| Compound | Symmetry | System | Theory | Remark | Surface energy γ [J/m2] |
|---|---|---|---|---|---|
| CaBi2O6 | P-31m, #162 | (11-20) surface plane, thickness t = 11.1 Å | TPSS | doubtful: it includes the strain energy of another functional's geometry | 0.96 |
| AgCu3Ni2Sn2 | R-3m, #166 | (11-20) surface plane, thickness t = 8.6 Å | r2SCAN | - | 1.00 |